r2SCAN meta-GGA gives Mg3Ag2Zn (space group P4/mmm) (remark: metallic, and in good metals electrons carry most of the heat) an electronic thermal conductivity LσT at room temperature (Wiedemann–Franz) of 120 W/mK, a ratio of bulk to shear moduli (K/G) of 2.24, a speed of longitudinal sound waves of 4.38 km s⁻¹, a shear-wave speed cs of 2.32 km s⁻¹, an average elastic wave velocity vm of 2.59 km s⁻¹, a Debye temperature TD of 295 K and a minimum lattice contribution to the thermal conductivity of 0.74 W/mK.

r2SCAN meta-GGA predicts that LaRuPdGe₂ (space group I4̄m2) has a Ge-site Vzz of -6.35 ×10²¹ V/m², an electric field gradient asymmetry η at the germanium nucleus of 0.92, a Ge NQCC (absolute value) of 30.1 MHz and a highest nuclear quadrupole resonance frequency of germanium of 4.66 MHz.

r2SCAN meta-GGA gives LaAl₃AmO₇ (space group P2₁) a n(Am 6d) per atom summed over filled states of 0.9, an occupied Am 6d band center relative to the valence band maximum of -6.30 eV, a n(Am 5f) per atom summed over filled states of 6.9, an occupied Am 5f band center relative to the valence band maximum of -0.19 eV, a n(O 2p) per atom summed over filled states of 5.1 and an occupied O 2p band center relative to the valence band maximum of -6.37 eV.

r2SCAN meta-GGA predicts that UNSe (space group P4/nmm) has a theoretical SOC-corrected band gap of 0.00 eV.